DFT results

a free-standing (011) film of 8 cation layers cut from polar orthorhombic (Pca21) HfO2, polar axis c, with 1 NH3 taken up on each face per 37 Å² cell by r²SCAN+rVV10 (remark: not checked against measurements; it may have no barrier to the lower form; only metastable) → mean M–(μ_1-NH₂) distance on the P+ side 2.08 Å, mean q_Bader of NH₂ bound to 1 cation (P+ surface) -0.61 e, mean bond distance from O to its 3 nearest-neighbor cations at the surface the polarization points toward 2.11 Å, average q_Bader of O bound to 3 cations (P+ face) -1.31 e, mean bond length ⟨d⟩ between OH and its 2 cation neighbours on the face with positive bound charge 2.18 Å, mean Bader charge on OH bonded to 2 cations at the positive polar face -0.72 e